DFT results

With r²SCAN, we obtain for Sc₅Rh₃ (space group Cmmm, No. 65) a spectral width of the hyperbolic regime of 0.00 eV and an average interband dielectric loss factor ε″ over the 800–2500 nm band of 43. With r²SCAN, we obtain for Sr₂Rh₄Sn₃As (space group P4̄m2, No. 115) a spectral width of the hyperbolic regime of 0.00 eV and an average interband dielectric loss factor ε″ over the 800–2500 nm band of 39. With r²SCAN, we obtain for Ta₃GeC₂ (space group P6₃/mmc, No. 194) a spectral width of the hyperbolic regime of 0.00 eV and an average interband dielectric loss factor ε″ over the 800–2500 nm band of 60. With r²SCAN, we obtain for TiAg3 (space group P4/nmm) a spectral width of the hyperbolic regime of 0.00 eV and an average interband dielectric loss factor ε″ over the 800–2500 nm band of 41.